Calculated properties

- amorphous HfO<sub>2</sub> with 6.7 OH groups/nm², Hf atom (in C4H13HfN2O; bonded to 2 N and O, and to 2 O of the surface) of the adsorbed product of the step O-Hf(NMe2)3* + H2O → O-Hf(NMe2)2(OH)* + HNMe2 (earlier: Hf(NMe2)4 binds at O-H and loses NMe2 as HNMe2), coverage = 0.84/nm2: PBEsol ΔSCF on r2SCAN+rVV10 geometries (remark: its lab check passed, but had no case like this; one small patch, and a learned potential made the glass; its calibration, in a metal, may not carry over; the product may have lower forms; less sure for a transition metal in a compound) core-level Hf 4f7/2 binding energy (from the vacuum level of the adsorbate-free surface, calibrated to one measured line) 19.98 eV